RPBE ΔSCF on r²SCAN+rVV10 geometries run on pristine tungsten (110) substrate, surface W atom (bonded to H and 10 W, and to C of the adsorbate; level with the adsorbate-free surface's top heavy atom) beside intact adsorbed Pt(MeCp)Me3, adsorbate coverage of 0.88 per nm² (remark: its lab check passed, but had no case like this; partly dissociated, with a bond stretched by over 18%; at best metastable, as a reacted form is lower) finished: binding energy of the W 4f7/2 photoemission line (zero at the Fermi level, calibrated using one measured line) = 31.18 eV, W 4f7/2 chemical shift referenced to the substrate's own W 4f7/2 line = -0.21 eV